First-principles data

scalar-relativistic ωB97M-V run on neutral F atom interacting with a neutral Se atom in vacuum, b = 0 trajectory on the lowest electronic state found, as a function of relative translational energy (remark: not checked against measurements) finished: turning-point distance for a collision energy of 1000 eV = 0.4246 angstrom, turning-point distance for a collision energy of 3000 eV = 0.2773 angstrom
scalar-relativistic ωB97M-V run on neutral Be atom interacting with a neutral Ca atom in vacuum, b = 0 trajectory on the lowest electronic state found, as a function of relative translational energy (remark: not checked against measurements) finished: turning-point distance for a collision energy of 1 eV = 2.435 angstrom, turning-point distance for a collision energy of 3 eV = 1.908 angstrom, turning-point distance for a collision energy of 10 eV = 1.306 angstrom, turning-point distance for a collision energy of 30 eV = 0.987 angstrom, turning-point distance for a collision energy of 100 eV = 0.704 angstrom, turning-point distance for a collision energy of 300 eV = 0.4607 angstrom
scalar-relativistic LDA run on neutral Mo atom interacting with a neutral Ba atom in vacuum, b = 0 trajectory on the lowest electronic state found, as a function of relative translational energy (remark: not checked against measurements) finished: turning-point distance for a collision energy of 1000 eV = 0.711 angstrom, turning-point distance for a collision energy of 3000 eV = 0.512 angstrom
scalar-relativistic PBE0 run on neutral Pd atom interacting with a neutral Sn atom in vacuum, b = 0 trajectory on the lowest electronic state found, as a function of relative translational energy (remark: not checked against measurements) finished: turning-point distance for a collision energy of 1 eV = 1.925 angstrom, turning-point distance for a collision energy of 3 eV = 1.846 angstrom, turning-point distance for a collision energy of 10 eV = 1.685 angstrom, turning-point distance for a collision energy of 30 eV = 1.480 angstrom, turning-point distance for a collision energy of 100 eV = 1.219 angstrom, turning-point distance for a collision energy of 300 eV = 0.965 angstrom